Simulation summary

Within DFT-PBEsol, the (10-10) surface of trigonal Nb4V2C3 (P31m, trigonal) (9.1 Å film) is found to have a theoretical bandgap energy of 0.0 eV.